DFT results

Q: What does r2SCAN meta-GGA give for the (001) surface of Ce2Mo2C3 in C2/m (ending in C over Ce and, on the other side, ending in Ce over C)?
A: The averaged surface energy E_surf is 1.77 J/m² and the half the trace of the mean surface stress tensor (tensile positive) is 3.0 N/m.

Task: estimate the r2SCAN meta-GGA result for the (0001) facet of YNi3Al9 in R32 (outermost layer 3 Al, subsurface 3 Ni and, on the other side, outermost layer Y2Al3, subsurface 3 Al).
Answer: averaged surface energy E_surf 1.76 J/m² and half the trace of the mean surface stress tensor (tensile positive) 1.3 N/m

Task: estimate the r2SCAN meta-GGA result for the (11-20) facet of Cs3As5O9 in P31m (outermost layer 2 Cs, subsurface 2 O and, on the other side, outermost layer As, subsurface O).
Answer: averaged surface energy E_surf 0.42 J/m², E_SS − E_V (filled surface states) 0.30 eV, empty surface state depth below E_C 1.71 eV and half the trace of the mean surface stress tensor (tensile positive) -0.1 N/m

Q: What does r2SCAN meta-GGA give for the (001) surface of Er5Au2Sb in I4/mcm (ending in Sb over 2 Er and, on the other side, ending in 2 Er over ErAu2)?
A: The averaged surface energy E_surf is 0.98 J/m² and the half the trace of the mean surface stress tensor (tensile positive) is 0.6 N/m.

Task: estimate the r2SCAN meta-GGA result for the (100) facet of La4Pd3Si in Pmm2 (outermost layer a half-occupied layer of La2Pd2, subsurface La2PdSi).
Answer: averaged surface energy E_surf 1.14 J/m² and half the trace of the mean surface stress tensor (tensile positive) 0.7 N/m

Q: What does r2SCAN meta-GGA give for the (111) facet of Mg4Ir7As6 in Im-3m (outermost layer 3 As, subsurface Mg4Ir6 and, on the other side, outermost layer Ir, subsurface 3 As)?
A: The averaged surface energy E_surf is 1.09 J/m² and the half the trace of the mean surface stress tensor (tensile positive) is 1.7 N/m.

Q: What does r2SCAN meta-GGA give for the (100) facet of Ca2Pt4Ga3Al in P-4m2 (outermost layer CaPt2GaAl, subsurface CaPt2Ga2 and, on the other side, outermost layer CaPt2Ga2, subsurface CaPt2GaAl)?
A: The averaged surface energy E_surf is 1.24 J/m² and the half the trace of the mean surface stress tensor (tensile positive) is 1.2 N/m.

Task: estimate the r2SCAN meta-GGA result for the (10-11) facet of LaNi2Si in R-3m (outermost layer Ni, subsurface La and, on the other side, outermost layer Si, subsurface Ni).
Answer: averaged surface energy E_surf 1.67 J/m² and half the trace of the mean surface stress tensor (tensile positive) 0.7 N/m

Q: What does r2SCAN+rVV10 give for the (0001) facet of Tm6CoBi2 in P-62m (outermost layer Tm3Co, subsurface Tm3Bi2 and, on the other side, outermost layer Tm3Bi2, subsurface Tm3Co)?
A: The averaged surface energy E_surf is 1.27 J/m² and the half the trace of the mean surface stress tensor (tensile positive) is 0.7 N/m.

Q: What does r2SCAN meta-GGA give for the (011) surface of SrAg2Al5 in Immm (ending in Sr over Al and, on the other side, ending in Al over Ag)?
A: The averaged surface energy E_surf is 1.08 J/m² and the half the trace of the mean surface stress tensor (tensile positive) is 1.1 N/m.

Q: What does r2SCAN meta-GGA give for the (110) facet of weberite-type Ag2Te2O7 (outermost layer a half-occupied layer of O, subsurface O and 2 O)?
A: The averaged surface energy E_surf is 0.81 J/m² and the half the trace of the mean surface stress tensor (tensile positive) is 1.9 N/m.

Q: What does r2SCAN meta-GGA give for the (0001) facet of ordered Sr0.25Ca0.75Al2 in R3m (outermost layer a half-occupied layer of Al, subsurface Sr and, on the other side, outermost layer a half-occupied layer of Al, subsurface Ca and 3 Al)?
A: The averaged surface energy E_surf is 0.88 J/m² and the half the trace of the mean surface stress tensor (tensile positive) is 1.5 N/m.

Q: What does r2SCAN meta-GGA give for the (001) facet of Cs5Cd2Tl11 in Amm2 (outermost layer Tl, subsurface 2 Cs, Tl, 2 Tl, 2 Cs, 2 Tl (out of CsTl2) and 2 Cd and, on the other side, outermost layer Cs (out of CsTl2), subsurface Tl, 2 Tl and 2 Tl)?
A: The averaged surface energy E_surf is 0.25 J/m² and the half the trace of the mean surface stress tensor (tensile positive) is 0.2 N/m.

Q: What does r2SCAN meta-GGA give for the (10-11) facet of CaSc3Rh4 in R-3m (outermost layer Ca, subsurface Rh and, on the other side, outermost layer Rh, subsurface Sc and Rh)?
A: The averaged surface energy E_surf is 1.75 J/m² and the half the trace of the mean surface stress tensor (tensile positive) is 2.1 N/m.

Task: estimate the r2SCAN meta-GGA result for the (010) facet of Ca2PdO4 in Pbam (outermost layer Ca, subsurface O and, on the other side, outermost layer O, subsurface Pd).
Answer: averaged surface energy E_surf 1.37 J/m², E_SS − E_V (filled surface states) 0.23 eV and half the trace of the mean surface stress tensor (tensile positive) -0.4 N/m

Q: What does r2SCAN meta-GGA give for the (100) facet of cubic calcium titanium oxide (outermost layer TiO2, subsurface CaO and, on the other side, outermost layer CaO, subsurface TiO2)?
A: The averaged surface energy E_surf is 1.14 J/m², the E_SS − E_V (filled surface states) is 0.40 eV, the empty surface state depth below E_C is 0.27 eV and the half the trace of the mean surface stress tensor (tensile positive) is 1.5 N/m.